Ge2Bi2S5 in P-3m1; HSE06; theoretical smallest direct gap: 1.040 eV
Ga₂AlP₃ in No. 20; HSE06; theoretical smallest direct gap: 2.306 eV